{"compound": "Y4IrIn", "space_group": "F-43m", "method": "r2SCAN", "total spin moment M_spin with spin–orbit coupling (SOC) [μB per formula unit]": 0.10}